First-principles data

Calculations on the (01-11) surface of Cu2InGaO4 (P-3m1) (ending in half a plane of Ga over O, from the bulk band edges) with DFT (r2SCAN) yield an IP of 4.38 eV. With DFT (r2SCAN), we obtain for a randomly mixed alloy of Cr0.75Zr0.25N (Fm-3m, cubic) an average volume per atom of 9.9 A^3/atom. With r²SCAN with HSE06 band edges, we obtain for P on N's site in rock-salt ScN (Fm-3m) (in the growth that favours it most) an energy of formation for net charge 0 with the electron chemical potential at the VBM of 2.87 eV. Calculations on the N vacancy (VN) in BeGeN2 (Pna21, orthorhombic) (4a (0.07, 0.12, 0.37)) with r²SCAN with HSE06 band edges (remark: further charges may be stable) yield a (+/0) thermodynamic transition level above the valence band edge of 3.14 eV, a (+/0) thermodynamic transition level below the conduction band edge of 1.89 eV, a (0/-) thermodynamic transition level above the valence band edge of 3.84 eV and a (0/-) thermodynamic transition level below the conduction band edge of 1.19 eV. With hybrid DFT (HSE06), we obtain for Fe on V's site in β-AgVO3 (Cm) (site 2a at 0.42 0 0.64) (remark: further charges may be stable) a (0/-) thermodynamic transition level above the valence band edge of 0.71 eV, a (0/-) thermodynamic transition level below the conduction band edge of 2.14 eV, a (-/2-) thermodynamic transition level above the valence band edge of 1.52 eV, a (-/2-) thermodynamic transition level below the conduction band edge of 1.33 eV, a (2-/3-) thermodynamic transition level above the valence band edge of 2.23 eV and a (2-/3-) thermodynamic transition level below the conduction band edge of 0.62 eV. Calculations on a (100)-oriented Sc2PtZn surface (Fm-3m, cubic) (terminated by 2 Sc, with PtZn beneath) with DFT (r2SCAN) yield a work function φ of 3.61 eV. Calculations on the (001) surface of Dy2CuGe6 (Amm2) (ending in 2 Ge over 2 Ge and Cu and, on the other side, ending in Dy over Ge) with DFT (r2SCAN) yield an average surface energy of the two slab faces of 1.14 J/m² and a mean surface stress (fxx + fyy)/2 (tension positive) of 0.5 N/m. Calculations on IrCl6F2 (P21/c, monoclinic) with r²SCAN+rVV10 yield a calculated minimum direct energy gap of 0.45 eV. With DFT (r2SCAN), we obtain for a (110)-oriented HfGe surface (Fm-3m, cubic) (terminated by half a layer of HfGe, with HfGe beneath) a half the trace of the surface stress tensor (tensile positive) of 1.3 N/m. With DFT (r2SCAN), we obtain for a (110)-oriented half-Heusler ScPtSb surface (ScPtSb-terminated, with ScPtSb beneath, from the bulk band edges) an IP of 4.06 eV. With DFT (r2SCAN), we obtain for the dilute limit of Mn doping in L12 CrPt3 (Pm-3m, cubic) (remark: it replaces Cr) a solution energy referenced to the solute chemical potential at saturation of 0.03 eV, a solute relaxation volume of 0.6 Å³ per solute atom and a magnetic moment m of the solute of 4.1 μ_B. With hybrid DFT (HSE06), we obtain for LiBiI4 (P2/m, monoclinic) a calculated 1L band gap of 2.84 eV. Calculations on a (100)-oriented LaCoIn5 surface (P4/mmm, tetragonal) (terminated by half a layer of In, with LaCoIn2 beneath) with DFT (r2SCAN) yield a work function φ of 4.02 eV. Calculations on a (20-1)-oriented Cu2ZnGeTeS3 surface (Cm, monoclinic) (Cu2TeS-terminated, with Ge beneath, from the bulk band edges) with DFT (r2SCAN) yield an IP of 5.35 eV. Calculations on O vacancy in BiNbO4 (P-1) (site 2i at 0.46 0.17 0.86, in the growth that favours it most) with r²SCAN with HSE06 band edges yield an energy of formation for net charge +2 with the electron chemical potential at the VBM of -3.56 eV, an energy of formation for net charge +1 with the electron chemical potential at the VBM of -0.43 eV and an energy of formation for net charge 0 with the electron chemical potential at the VBM of 2.11 eV. With r²SCAN with HSE06 band edges, we obtain for substitutional Al on the Mg site (AlMg) in MgCrO4 (Cmcm, orthorhombic) (chemical potentials set by the host's decomposition products) (remark: further charges may be stable) an energy of formation for net charge +1 with the electron chemical potential at the VBM of -1.25 eV and an energy of formation for net charge 0 with the electron chemical potential at the VBM of 1.37 eV. Calculations on the As-B pair (AsSi–BSi) in α-quartz SiO2 (P3221, trigonal) with DFT (r2SCAN) (remark: the host may rearrange around As_Si–B_Si(-2)) yield a metastable (-/2-) thermodynamic transition level above the valence band edge of 4.43 eV. Calculations on La on Hf's site next to Mg on Hf's site in HfZrO4 (Pc) (an ordered alloy) with hybrid DFT (HSE06) (remark: the host may rearrange around Mg_Hf(0)) yield an E_bind (La_Hf[-] + Mg_Hf[0] -> (La_Hf–Mg_Hf)[-], energy released on pairing) of 1.19 eV. With hybrid DFT (HSE06), we obtain for a (1-10)-oriented C20H26MnN4O12S2 surface (P-1, triclinic) (terminated by H (out of MnC2H4N2O4), with C (out of C4O), HN (out of H2N), C (out of CH2), H (out of HO2), C (out of CH) and CH beneath, from the bulk band edges) a CBM depth below vacuum of 3.63 eV. With hybrid DFT (HSE06), we obtain for the Hf-Ti pair (HfGa–TiGa) in monoclinic Ga2O3 (remark: shallow levels aren't counted) a highest stable charge state of 2 e and a lowest stable charge state q_min of 1 e. Calculations on Si on Al's site in MgAl2SiN4 (I-42m) (in the growth that favours it most) with r²SCAN with HSE06 band edges yield an energy of formation for net charge +1 with the electron chemical potential at the VBM of -2.98 eV and an energy of formation for net charge 0 with the electron chemical potential at the VBM of 1.43 eV. Calculations on ordered Ga0.75Al0.25N (Cm, monoclinic) with DFT (r2SCAN) yield a shortest Al–N distance of 1.89 angstrom and a shortest Ga–N distance of 1.93 angstrom. With r²SCAN+U, we obtain for a random alloy of Ni2Si0.5Fe0.5O4 (Fd-3m) a mixing enthalpy of 0.3 meV/atom, a mixing enthalpy interaction parameter of 0.008 eV per shared site, a total spin moment per atom of 0.14 Bohr magnetons per atom, a density ρ of 5.46 g cm⁻³ and a (V − V_Vegard)/V_Vegard of 0.2 %. With hybrid DFT (HSE06), we obtain for a (011)-oriented ZnSnAsP surface (I212121, orthorhombic) (terminated by half a layer of As, with Zn beneath, from the bulk band edges) an IP of 4.86 eV.